Computed values

Formula	Space group	Theory	Mean electronic relative permittivity	Long-wavelength refractive index (mean over directions)
ordered ZnS0.6Te0.4	C2, no. 5	r2SCAN	6.526	2.555